1. Tl₂PaI₂Br₄ [C2/m, no. 12]: r²SCAN+rVV10 splitting between the top valence band and the next same-spin band 1.85 eV, energy offset to the valence-band maximum of the other spin channel 1.85 eV
2. SrAg₃In₄ [P4/mmm, no. 123]: r²SCAN heat of formation -0.23 eV atom⁻¹
3. Cu2Al2SeS3 [C2]: r²SCAN hole effective mass mh* at 28° from the (001) normal 0.64 m₀, hole effective mass along b 1.6 m₀, hole effective mass at 28 degrees from the crystallographic a direction 2.8 m₀
4. Na₂SrMnBr₆ [R3, no. 146]: r²SCAN+U+rVV10 dNN(Mn–Br) 2.69 Å, dNN(Na–Br) 2.85 Å, dNN(Sr–Br) 2.99 Å
5. ZrCuGe₂ [P4/nmm, no. 129]: r²SCAN K0 126 GPa
6. SrPd2SiP [I4mm]: r²SCAN Sr-4d N(EF) per eV per Sr atom 0.32, Pd-4d N(EF) per eV per Pd atom 0.34, Si-3p N(EF) per eV per Si atom 0.46, P-3p N(EF) per eV per P atom 0.28
7. RbNaNp₂Br₈ [P1̄, no. 2]: HSE calculated smallest direct band-gap energy Eg,dir 3.22 eV
8. Au8Ge3Bi3 [C2/m]: r²SCAN cell volume per atom 21.7 Å³ per atom
9. ZrTaNbIr [F-43m]: r²SCAN cell volume per atom 17.4 Å³ per atom
10. La₂AgAu₃ [Fmmm, no. 69]: r²SCAN interband ε2 at 0.5 eV 55, interband ε2 at 0.75 eV 44, interband ε2 at 1 eV 34, interband ε2 at 1.25 eV 29, interband ε2 at 1.5 eV 22, interband ε2 at 2 eV 7.2
11. C₁₈H₁₈ClFeN [P1̄, no. 2]: r²SCAN+rVV10 conduction-band effective mass 14.00 m₀
12. TiNb₁₄Ir [Cmmm, no. 65], Mössbauer hyperfine parameters of 193Ir: r²SCAN chemical isomer shift of Ir relative to iridium metal 1.56 mm/s
13. C₄H₁₀ClF₂N [P2₁/c, no. 14]: r²SCAN+rVV10 electron DOS mass mde 1.0 m₀, NC (300 K) 2.6e+19 cm^-3, CB1–CB2 separation 0.27 eV, mh 19 m₀, hole DOS mass mdh 21 m₀, effective density of states at the valence band edge at 300 K 2.5e+21 cm^-3
14. La2Pd2Pt6Sb [Amm2]: r²SCAN La-5d N(EF) per eV per La atom 0.32, La-4f N(EF) per eV per La atom 0.044, Pd-4d N(EF) per eV per Pd atom 0.32, Pt-5d N(EF) per eV per Pt atom 0.37, Sb-5s N(EF) per eV per Sb atom 0.059, Sb-5p N(EF) per eV per Sb atom 0.37
15. Ca3CuAu [C2/m]: r²SCAN bandwidth of hyperbolic dispersion 0.00 eV, average interband contribution to Im(ε) in the 800–2500 nm range 35
16. Sc3ZnN [Cmmm]: r²SCAN ratio of absorption cross-section to particle volume for a small sphere suspended in water at wavelengths of 400 to 700 nm 18 μm²/μm³, ratio of absorption cross-section to particle volume for a small sphere suspended in water at wavelengths of 700 to 1350 nm 6.2 μm²/μm³
17. HfOsGe [P6̄2m, no. 189]: r²SCAN ⟨V_Bader⟩(Hf) 13.0 Å³, ⟨V_Bader⟩(Os) 20.1 Å³, ⟨V_Bader⟩(Ge) 15.7 Å³
18. TiNiP₂ [Pnma, no. 62]: r²SCAN interband ε2 at 3 eV 15, interband ε2 at 5 eV 13
19. TiTaFeRu [P4mm, no. 99]: r²SCAN magnitude of e²qQ/h at the Ta site 241 MHz, highest zero-field quadrupole resonance frequency of the Ta nuclei 51.7 MHz, zz component of the Fe electric-field-gradient tensor in its principal axis system 1.10 ×10²¹ V/m², electric field gradient asymmetry η at the iron nucleus 0.00, zz component of the Ru electric-field-gradient tensor in its principal axis system 0.67 ×10²¹ V/m², electric field gradient asymmetry η at the ruthenium nucleus 0.00
20. Zr₈Co₂Pd [C2/m, no. 12]: r²SCAN N(EF) 0.82 per eV per atom
21. Mn₄FeRh₅ [P4/mmm, no. 123]: r²SCAN (remark: metallic, and in good metals electrons carry most of the heat) ratio of bulk to shear moduli (K/G) 2.06, longitudinal wave velocity 5.74 km s⁻¹, transverse sound velocity 3.12 km s⁻¹, mean sound velocity vm 3.48 km s⁻¹, Debye temperature (ΘD) 432 K, minimum lattice contribution to the thermal conductivity 1.2 W m⁻¹ K⁻¹
22. Rh₃Zn₂Ga [P3̄m1, no. 164]: r²SCAN maximum ρλ over the transport axes 11.8 ×10⁻¹⁶ Ω m²
23. Cs₃As₂ [C2/c, no. 15]: HSE calculated smallest direct band-gap energy Eg,dir 0.29 eV
24. C₁₁H₁₁N₅O₄ [P1̄, no. 2]: r²SCAN+rVV10 electron DOS mass mde 11 m₀, NC (300 K) 8.7e+20 cm^-3, CB1–CB2 separation 0.00 eV, mh 3.5 m₀, hole DOS mass mdh 4.5 m₀, effective density of states at the valence band edge at 300 K 2.4e+20 cm^-3